DFT results

Crystal  Symmetry  Method  Real part of the dielectric function at 633 nm  Dielectric loss factor ε″ at 633 nm wavelength
As2GaSc6Se3  C2/m  r2SCAN meta-GGA  3.7  10
Co3Zn5  Cmmm  r2SCAN meta-GGA  1.3  13
La4CNF2  P2/m  r2SCAN meta-GGA  -1.1  3.9
LaNiIrGa2  P4/nmm  r2SCAN meta-GGA  4.2  23
In4Ir2Mg  R-3m  r2SCAN meta-GGA  -8.4  17
SrCuIn4  Cmcm  r2SCAN meta-GGA  -19  22
InNbTi  P63/mmc  r2SCAN meta-GGA  1.4  26
Ca3LaZn8  P3m1  r2SCAN meta-GGA  -13  19
titanium nickelide  Pnma  r2SCAN meta-GGA  2.7  21
YMg2Ir  Cmcm  r2SCAN meta-GGA  -0.96  14
Ba2LaO4Sr  P2/m  r2SCAN meta-GGA  0.48  0.85
YIrGa4Al  P4/mmm  r2SCAN meta-GGA  -1.6  20